crystal, method, remark, φBn [eV], φBp [eV]
Co₂FeGa(100)/MgIn₂S₄(100), r2SCAN+rVV10 with HSE06 band edges, this method failed a lab check: a barrier's change between two metals on one substrate, 0.32, 2.41